First-principles data

At the r2SCAN on r2SCAN+rVV10 geometries level, a free-standing Hf$_{0.5}$Zr$_{0.5}$O$_2$ slab (parent phase: tetragonal P42/nmc, orientation: (101), cation layers: 6) (indices on a 3.6×3.6×5.2 Å cell, alternating Hf and Zr planes, no adsorbates, 1 Be substituting Hf plus 1 O vacancy per 45 Å² supercell, dopants in the mid-film layers) (remark: not checked against measurements; the doped film is only metastable; includes a rearrangement of a face) shows a solution energy (taking up wurtzite BeO and giving off monoclinic HfO2) of 2.347 eV per Be and a magnitude of the change on doping in the vacuum-level step of 0.35 eV.